Calculated properties

[Tersoff (force field)] GeSi5 (Imm2), -0.75% uniaxial strain along [010]: volume = 20.4 Å³ per atom
[PBEsol] YAgO2 (C2/m) (remark: doubtful: it relaxed to a cell whose proportions differ from the given one's by over 8%): mean electron effective mass = 0.60 electron masses
[HSE06] In3Al3P5Bi (P3m1) (remark: doubtful: it includes the strain energy of another functional's geometry): formation energy = -0.35 eV per atom
[HSE06] K3NaMoWO8 (P3m1), +1% uniaxial strain along [11-20], other dimensions held (remark: doubtful: the cells may differ in a second way, such as a distortion that only some of them made, so their differences needn't come from the stated change): mean distance to the nearest neighbour = 2.001 Å, shortest distance from Mo to its first shell of neighbours = 1.743 Å, longest distance from Mo to its first shell of neighbours = 1.763 Å
[PBEsol] CoGeSTe (Cm): density = 6.371 g/cm³, mean distance to the nearest neighbour = 2.354 Å, lattice constant a = 6.427 Å, lattice constant b = 3.681 Å, lattice constant c = 13.00 Å, β of the conventional cell = 99.08 °
[HISS] TiP (P-6m2) (remark: without LO-TO splitting): highest zone-center phonon frequency = 345 cm⁻¹
[HISS] La3As2O (Immm): density of states within about 0.2 eV of the Fermi level = 0.246 states/eV per atom
[PET-MAD-S 1.6 (machine-learned potential)] Mg2SeTe (P3m1), +6.75% shear strain between [0001] and [1-100]: mean lattice thermal conductivity at 300 K = 11.26 W/(m K), lattice thermal conductivity across the c axis at 300 K = 11.80 W/(m K), lattice thermal conductivity along the c axis at 300 K = 10.18 W/(m K), mean lattice thermal conductivity at 300 K with a single isotope of each element = 11.92 W/(m K)
[HSE06] Zr2Ni2Sn (Cmmm): formation energy = -0.58 eV per atom
[LC-ωPBE] ScInS2 (P63/mmc): theoretical band gap = 4.78 eV
[SCAN+rVV10] Hf2Ir2BiSb (P-4m2): hole mass (harmonic mean over directions) = 0.181 m_e
[HSE06] ScRhZnCd3 (R3m): density = 8.345 g/cm³, mean distance to the nearest neighbour = 2.770 Å, lattice constant a = 5.468 Å, lattice constant c = 12.69 Å, mean distance from Zn to its 6 nearest neighbours = 2.639 Å, mean distance from Cd to its 6 nearest neighbours = 2.702 Å
[PBEsol+D3] CaMg5P4 (P-3m1), +0.8% biaxial strain in the (0001) plane: energy relative to the unstrained cell = 1.434 meV/atom, mean in-plane stress, positive in tension = 1.170 GPa
[PBEsol+DMFT] TaTi2N3 (R32): largest lasting moment of a d shell in the paramagnet = 0.182 μB, largest instantaneous moment of a d shell = 1.442 μB, mass enhancement of the quasiparticles = 1.149
[AM05] HfZrPt4Ni2 (I4/mmm): volume = 14.8 Å³ per atom
[LDA] VZn2 (P6/mmm), on the lattice of VCu2: net magnetic moment = 0.30 μB per atom
[HSE06] GaAlS3 (R32) (remark: doubtful: it includes the strain energy of another functional's geometry): formation energy = -0.86 eV per atom
[PBEsol+SOC] CoPdSi (F-43m): theoretical band gap = 0.00 eV
[mBEEF] CsVOBr3Cl (P1) (remark: doubtful): mean electron effective mass = 5.05 electron masses
[optPBE-vdW] LiNbO2 (P63/mmc), +3% uniaxial strain along [11-20], other dimensions held: energy relative to the unstrained cell = 10.11 meV/atom, uniaxial stress, positive in tension = 11.20 GPa
[LDA (VWN)] MnFe2Ni3 (P4/mmm): density of states within about 0.2 eV of the Fermi level = 1.054 states/eV per atom, spin polarisation near the Fermi level = -57.78 %, largest spin moment on one atom = 3.185 μB
[PBEsol] BaTeWO6 (P3): static dielectric constant = 30.8
[r2SCAN] Ca4SiGeO8 (F222): volume = 13.5 Å³ per atom
[PBEsol+DMFT] VSiC2 (R3m): largest lasting moment of a d shell in the paramagnet = 0.205 μB, largest instantaneous moment of a d shell = 1.695 μB, mass enhancement of the quasiparticles = 1.196
[optPBE-vdW] CaNbSbO6 (Cm) (remark: doubtful): hole mass (harmonic mean over directions) = 3.423 m_e
[PBEsol] LuAl3O6 (R3): formation energy = -3.15 eV per atom
[PET-OMat-S (machine-learned potential)] TaTi3C4 (Cmmm): formation energy = -0.87 eV per atom
[optB86b-vdW+U] Ca2GaAl (R3m): density of states within about 0.2 eV of the Fermi level = 0.618 states/eV per atom, mean Fermi velocity = 3.839 10⁵ m/s
[r2SCAN+D3(BJ)] TiSn3S6Te2 (P3m1), -4.5% uniaxial strain along [11-20] (remark: without LO-TO splitting): highest zone-center phonon frequency = 365 cm⁻¹
[SevenNet-l3i5 (machine-learned potential)] TiMo3Ga2C2 (P3m1): elastic constant C44 = 69.96 GPa, Poisson's ratio (Hill average) = 0.340, longitudinal speed of sound in a polycrystal = 5.944 km/s, transverse speed of sound in a polycrystal = 2.926 km/s, elastic Debye temperature = 410.6 K
[SevenNet-l3i5 (machine-learned potential)] ZrV2N (P4/nmm): formation energy = -0.74 eV per atom
[QSGW] LiScAuAl (F-43m): theoretical band gap = 0.73 eV